Simulation summary

When a free-standing 1.13 nm thick (101) film of Al3Ti in I4/mmm (D022 structure, 13 atomic layers, both faces Al-terminated and cut 0.87 Å above the next Al layer, 300 K, current along [1-1-1]) is calculated with r²SCAN (remark: not checked against measurements), the ballistic conductance per unit width is 5.39 G₀/nm, the ballistic electrical conductance divided by cross-section area is 0.369 ×10¹⁵ S/m², the Sharvin conductance per unit area relative to the bulk value is 0.715 and the CRTA conductivity divided by the bulk value at identical τ is 0.538.
We ran HSE06 on r²SCAN geometries on InAlP2 (P-4m2) with C on 12.5% of the Al sites (1.4×10²¹ cm⁻³) (ordered alloy, periodic array of neutral dopants, at the undoped r2SCAN lattice, site symmetry m, no spin-orbit coupling) (remark: not checked against measurements; another form is close in energy, and other methods may prefer it; the valence band edge is ill-defined) and found that its theoretical average energy of the lowest majority-spin dopant band in the gap above the VB edge is 0.46 eV, its theoretical bottom of the lowest-lying majority-spin impurity band within the bandgap, relative to the VBM is 0.30 eV, its theoretical top of the lowest majority-spin impurity band in the gap above the valence band edge is 0.56 eV, its occupied fraction of the lowest majority-spin defect band in the energy gap is 100 %, its fraction on C of the lowest majority-spin impurity band in the gap is 27 % and its C-neighbor fraction of the lowest majority-spin IB in the gap is 29 %.